At the DFT-r2SCAN level, CaNi2In5 (space group Immm, no. 71) shows a ρλ product along the least favorable axis of 23.5 ×10⁻¹⁶ Ω m².